CuB2O4 [I-42d]
functional: r²SCAN+U, with HSE06's ε∞
max. Gamma-point phonon frequency (incl. LO/TO splitting): 1223 cm⁻¹
Reststrahlen band width (Re ε < 0) within 770–1250 cm⁻¹: 137 cm⁻¹